compound, theory, remark, result
amorphous Si71La21Ti8 oxide, a learned potential, -, density 3.156 g/cm³; number density 66.085 atoms/nm³; mean coordination of the cations 4.637
melt-quenched amorphous (Ta2O5)0.602(Al2O3)0.25(ZrO2)0.148, r2SCAN+rVV10, a learned potential made the glass, density 6.39 g/cm³
melt-quenched amorphous As33Te67 (at.%), r2SCAN+rVV10, a learned potential made the glass, density 5.450 g/cm³; Young's modulus 18.004 GPa; mean coordination 2.433; mean bond length 2.694 Å; formation energy 0.122 eV/atom
amorphous Hf66Ba23Zr11 oxide, r2SCAN+rVV10, a learned potential made the glass, density 7.701 g/cm³; Young's modulus 97.886 GPa; mean coordination of the cations 6.440; mean bond length 2.295 Å; formation energy -3.627 eV/atom
amorphous 47.1B2O3·52.9ZnO, r2SCAN+rVV10, a learned potential made the glass, density 3.343 g/cm³; Young's modulus 62.713 GPa; mean coordination of the cations 3.618; mean bond length 1.647 Å; formation energy -2.235 eV/atom
melt-quenched amorphous (HfO2)0.395(Al2O3)0.191(TiO2)0.289(Nb2O5)0.125, r2SCAN+rVV10, a learned potential made the glass, density 5.715 g/cm³; Young's modulus 124.640 GPa; mean coordination of the cations 5.595; mean bond length 1.973 Å; formation energy -3.305 eV/atom
melt-quenched amorphous (HfO2)0.346(ZrO2)0.324(La2O3)0.117(TiO2)0.212, r2SCAN+rVV10, a learned potential made the glass, density 6.64 g/cm³
"melt-quenched amorphous Ta2O5–Nb2O5 (76 mol% Ta2O5, 24 mol% Nb2O5)", r2SCAN+rVV10, a learned potential made the glass, density 6.640 g/cm³; Young's modulus 91.060 GPa; mean coordination of the cations 5.619; mean bond length 1.954 Å; formation energy -2.985 eV/atom
"melt-quenched amorphous HfO2–ZrO2–TiO2 (76 mol% HfO2, 14 mol% ZrO2, 10 mol% TiO2)", r2SCAN+rVV10, a learned potential made the glass, density 8.345 g/cm³; Young's modulus 137.659 GPa; mean coordination of the cations 6.317; mean bond length 2.096 Å; formation energy -3.670 eV/atom
amorphous Al72Hf12Zr9Y7 oxide, r2SCAN+rVV10, a learned potential made the glass, density 4.56 g/cm³
melt-quenched amorphous (Ta2O5)0.279(Ga2O3)0.191(TiO2)0.324(SiO2)0.206, r2SCAN+rVV10, a learned potential made the glass, density 5.51 g/cm³
melt-quenched amorphous Si0.52Al0.48O1.37N0.26, a learned potential, -, density 2.643 g/cm³; number density 78.820 atoms/nm³; mean coordination of the cations 4.134
"melt-quenched amorphous SnO2–In2O3 (81 mol% SnO2, 19 mol% In2O3)", r2SCAN+rVV10, a learned potential made the glass, density 6.711 g/cm³; Young's modulus 117.612 GPa; mean coordination of the cations 5.854; mean bond length 2.100 Å; formation energy -1.764 eV/atom
amorphous Si60B32Zr8 oxide, r2SCAN+rVV10, a learned potential made the glass, density 2.320 g/cm³; Young's modulus 44.420 GPa; mean coordination of the cations 3.763; mean bond length 1.594 Å; formation energy -2.880 eV/atom
melt-quenched amorphous As26Se74 (at.%), r2SCAN+rVV10, a learned potential made the glass, density 4.359 g/cm³; Young's modulus 13.347 GPa; mean coordination 2.257; mean bond length 2.407 Å; formation energy 0.010 eV/atom
melt-quenched amorphous Ge49Te33Se18 (at.%), r2SCAN+rVV10, a learned potential made the glass, density 5.27 g/cm³